Computed values

monoclinic ZnMoO4, (010) surface plane / the study of adsorption in HSE06 (starting from r²SCAN's structures) / adsorption energy of CO by HSE06: -0.18 eV / adsorption energy of H2O by HSE06: -0.58 eV / adsorption energy of CO less that of H2O by HSE06: 0.40 eV
Zn24InGa23O24N24 in Cm, No. 8 / HSE06 / theoretical band gap with spin-orbit coupling: 1.76 eV
Ce2Mn2Co15 in R-3m, No. 166 / r²SCAN / shear modulus: 42 GPa / Young's modulus: 115 GPa
RhSe2 in Pnma, No. 62 / r²SCAN / shear modulus: 48 GPa / Young's modulus: 125 GPa
Li4Cu3Mn3Sn2O16 in Cm, No. 8 / r²SCAN+U / largest atomic moment: 2.63 μB / magnetisation: 0.25 T / lead of parallel spins over the best other order: -24 meV per magnetic atom
Ag17CuIn9Al9O36 in P3m1, No. 156 / r²SCANh / theoretical band gap: 1.78 eV
wolframite InTaO4 in P2/c, gap: G0W0, wavelength: 589, thickness: 500 / r²SCAN with independent particles and G0W0's gap, where absorption reaches 1 per μm (remark: by direct transitions alone, 0.24 eV above the indirect gap) / photon energy at which absorption reaches 1 per μm: 5.97 eV
AgZnAl2 in R-3m, No. 166 / r²SCAN / volume: 16.0 Å³ per atom